| Formula | Symmetry | Case | Theory | Remark | Formation energy with the Fermi level at midgap [eV] |
|---|---|---|---|---|---|
| Sm₂CoScO₆ | P2₁/c | Hᵢ center, at the chemical potential limit most favorable to the defect | r2SCAN with HSE06 band edges | - | 1.14 |
| AgMg2GaS4 | I-42m | Ga vacancy, in the growth that favours it most | r2SCAN with HSE06 band edges | further charges may be stable | 2.90 |
| Ca₂BiF | P2₁/c | Sm_{Ca} center, Wyckoff position 4e (0.36, 0.51, 0.22), at the chemical potential limit most favorable to the defect | r2SCAN+rVV10 with HSE06 band edges | - | 0.35 |
| rock-salt KH | - | Cuᵢ center, at the chemical potential limit most favorable to the defect | r2SCAN with HSE06 band edges | - | 0.74 |
| BaSi7P10 | P1 | La on Ba's site, in the growth that favours it most | r2SCAN with HSE06 band edges | - | 0.19 |
| KNaS | Pnma | Ba_{K} center, at the chemical potential limit most favorable to the defect | r2SCAN with HSE06 band edges | further charges may be stable | -0.42 |
| antifluorite Ca₂Ge | - | C_{Ge} center, at the chemical potential limit most favorable to the defect | r2SCAN with HSE06 band edges | - | 2.04 |
| Mg2GeSe4 | Pnma | N on Se's site, site 4c at 0.07 0.25 0.75, in the growth that favours it most | r2SCAN with HSE06 band edges | further charges may be stable | 2.34 |
| AgCd₂AlTe₄ | I4̄2m | Cd_{Al} center, at the chemical potential limit most favorable to the defect | r2SCAN+rVV10 with HSE06 band edges | - | 0.21 |
| gamma-Ge3N4 | Fd-3m | Sb on Ge's site, site 16d at 0.5 0.5 0.5, in equilibrium with the phases into which the crystal would decompose | r2SCAN with HSE06 band edges | - | 1.53 |
| calcium ferrite-type SrSc₂O₄ | - | Dy_{Sr} center, at the chemical potential limit most favorable to the defect | r2SCAN with HSE06 band edges | further charges may be stable | -1.41 |
| YScO₂Se | P2₁/m | V_{O} center, Wyckoff position 2e (0.97, 0.25, 0.1), at the chemical potential limit most favorable to the defect | r2SCAN with HSE06 band edges | further charges may be stable | 0.11 |